| compound | case | method | shortest bond from adsorbate C to surface W [Å] |
|---|---|---|---|
| CF3COOH on a (2×1)-O overlayer at threefold hollows on W(110), θ_O = 1/2 ML | molecularly adsorbed at 0.88 per nm² | vdW-DF2 | 2.27 |